Formula; Space group; Case; Method; Remark; Result
Sn3HfO8; C222; on the lattice of Sn3GeO8; mBJ; -; harmonic average of the effective mass of holes over crystal directions 2.646 m₀
C6H8O4; P1; -; LDA; -; harmonic average of the effective mass of holes over crystal directions 4.537 m₀
Tl2O; R-3m; +1.5% strain applied along the [11-20] axis; rev-vdW-DF2; -; "harmonic average of the effective mass of holes over crystal directions 0.164 m₀; energy relative to the unstrained structure 0.518 meV per atom; applied uniaxial stress (σ > 0 for tension) 0.555 GPa"
Ga2AlB2N5; Imm2; under +3.6% shear between [010] and [001]; PBEsol; doubtful; harmonic average of the effective mass of holes over crystal directions 0.813 m₀
La2Sn2O7 pyrochlore; -; -1% strain applied along the [001] axis; PBEsol; -; "harmonic average of the effective mass of holes over crystal directions 1.041 m₀; energy relative to the unstrained structure 0.894 meV per atom; applied uniaxial stress (σ > 0 for tension) -1.956 GPa"
C16H11ClO; P1; -; r²SCAN+rVV10; -; harmonic average of the effective mass of holes over crystal directions 2.570 m₀
Ruddlesden–Popper Li2SrNb2O7; I4/mmm; -; SCAN; -; harmonic average of the effective mass of holes over crystal directions 1.669 m₀
Ag3AsO3; R3c; -; PBEsol; -; harmonic average of the effective mass of holes over crystal directions 1.180 m₀
LiTiCoSn; F-43m; -; LDA; -; "harmonic average of the effective mass of holes over crystal directions 1.321 m₀; modulus of rigidity (Hill average) 81.74 GPa; Young's modulus (Voigt–Reuss–Hill average) 206.8 GPa; elastic modulus C11 239.3 GPa; elastic modulus C12 100.0 GPa"
AuSb3O6; P2/m; pressurized to 5 GPa; WC; doubtful; harmonic average of the effective mass of holes over crystal directions 2.656 m₀
Cs4Sn2Cl4IBr3; Amm2; -; AM05+SOC; -; harmonic average of the effective mass of holes over crystal directions 0.237 m₀
BaZrTi2O7; C2; -; r²SCAN-L; doubtful; harmonic average of the effective mass of holes over crystal directions 3.166 m₀
CSe2; Pa-3; pressurized to 2 GPa; GLLB-SC; -; harmonic average of the effective mass of holes over crystal directions 0.904 m₀
Bi2OS2; P4/nmm; under biaxial strain of -2.25% in the (001) plane; LDA; -; harmonic average of the effective mass of holes over crystal directions 0.169 m₀
LiLuNiPb; F-43m; under biaxial strain of +1% in the (001) plane; HSE06; -; "harmonic average of the effective mass of holes over crystal directions 0.178 m₀; energy relative to the unstrained structure 1.602 meV per atom; average in-plane stress (σxx + σyy)/2 (tensile > 0) 1.454 GPa"
Cu2MgGeS2Te2; C2; -; r²SCAN; -; harmonic average of the effective mass of holes over crystal directions 0.396 m₀